{"formula": "amorphous MgSiO3", "case": "one H2O molecule, at one cell's bottleneck, in a ring of 1 Mg, 4 Si and 5 O atoms, centred 1.8 Å from the nearest atom of the undisturbed glass, closest contact H to O 1.57 Å, at the transition state", "xc": "r2SCAN+rVV10", "remark": "a learned potential made the glass; bonds of the glass change; for the intact gas, which may also react with the glass; a lower path may be missing", "sum of the net Bader charges of the molecule's atoms [e]": -0.04, "internuclear distance of the longest bond in the molecule [Å]": 0.984, "maximum atomic displacement of the glass [Å]": 1.39, "glass strain energy [eV]": 1.49, "residual strain energy E_strain after removing the gas [eV]": 0.16}
{"formula": "Y₂O₃ in the amorphous state", "case": "one H2 molecule, at one cell's lowest site, centred 1.55 Å from the nearest atom of the undisturbed glass, closest contact H to O 2.40 Å, at rest", "xc": "r2SCAN+rVV10", "remark": "a learned potential made the glass; bonds of the glass change; for the intact gas, which may also react with the glass", "sum of the net Bader charges of the molecule's atoms [e]": -0.05, "bond length r of the molecule [Å]": 0.763, "maximum atomic displacement of the glass [Å]": 1.91, "glass strain energy [eV]": 0.29, "residual strain energy E_strain after removing the gas [eV]": 0.26}
{"formula": "amorphous SnO2", "case": "one H2O molecule, at one cell's lowest site, centred 1.91 Å from the nearest atom of the undisturbed glass, closest contact H to O 1.34 Å, at rest", "xc": "r2SCAN+rVV10", "remark": "a learned potential made the glass; for the intact gas, which may also react with the glass", "sum of the net Bader charges of the molecule's atoms [e]": 0.02, "internuclear distance of the longest bond in the molecule [Å]": 1.068, "maximum atomic displacement of the glass [Å]": 0.66, "glass strain energy [eV]": 0.98}
{"formula": "ordinary-density a-SiO₂ constructed with a bond-switching algorithm", "case": "one Cl2 molecule, at one cell's bottleneck, in a ring of 8 Si and 8 O atoms, centred 2.08 Å from the nearest atom of the undisturbed glass, closest contact Cl to O 2.68 Å, at the transition state", "xc": "r2SCAN+rVV10", "remark": "the glass is a bond-switching model", "sum of the net Bader charges of the molecule's atoms [e]": 0.02, "bond length r of the molecule [Å]": 1.979, "maximum atomic displacement of the glass [Å]": 0.64, "glass strain energy [eV]": 0.97}